Computed values

Crystal	System	Method	Remark	Harmonic wavenumber [cm-1]
(101)-oriented alpha-cristobalite SiO2 with 4.9 Q3 Si-OH surface sites per nm²	band of the scissor of OH2 bonded to Mg (one mode per cell) at the reacting site before the step Mg-O-H* + HfCl4 → Mg-O-HfCl3* + HCl (earlier: MgCp2 binds at O-H and loses Cp as CpH, then H2O replaces the grafted group's Cp with OH, releasing CpH), 1.6 nm² supercell	rev-vdW-DF2	such values missed their lab check in r2SCAN+rVV10; other bonds also changed, which the equation doesn't show	1582